Simulation summary

C5 Hf2 Nb1 Ti2 in R-3m, vanadium-on-Ti substitution, 1 out of 8 / PET-OMAD-S (machine-learned potential) / substitution energy 1.02 eV
Ag2 Al1 in P4/nmm, (101) surface, 11.1 Å thick / DFT-PBEsol / calculated band gap 0.00 eV
Ca2 Sr1 Zn2, thin (100)-oriented layer, approximately 9 Å thick, indexed in the ordered unit cell, with Ba on the outermost Ca sites / DFT-HSE06 / work function 2.50 eV
LaPd4ZnAl2 in R-3m, Ga substituting for Zn, 1 in 4 / DFT-PBEsol / density of states within about 0.4 eV of the Fermi level 0.465 states/eV per atom
Sb2 Se2 Te3 in Cm / HSE06+D3(BJ) / energy of formation 0.04 eV per atom
Sn1 Ti1 V1 in I4/mmm, (001) surface, 7.1 Å thick / DFT-HSE06 / work function 4.30 eV
IGZO in R3m / DFT-HSE06 / calculated widest gap near the Fermi level 3.012 eV / calculated gap between filled and empty levels 3.012 eV [measured: InGaZnO4 (R-3m): band gap = 3.5 eV (single crystal)]
Sn4S5SeTe2 in Pm, O substituting for S (site 3 of 5), 1 in 10 / rev-vdW-DF2 / density of states within about 0.4 eV of the Fermi level 0.246 states/eV per atom
Ba1 Ga2 Te4 in Cccm / vdW-DF3-opt2 / volume 34.7 Å³ per atom
Mo2 P3 in P-6m2 / DFT-PBEsol / density of states within about 0.4 eV of the Fermi level 0.222 states/eV per atom
SrCaN4 in C2, Lu substituting for Sr, 1 in 4 / PBEsol+SOC / density of states within about 0.4 eV of the Fermi level 0.420 states/eV per atom
C10 N2 O3 Zr15 in P-1, well-separated dopants / HISS / density of states within about 0.4 eV of the Fermi level 0.223 states/eV per atom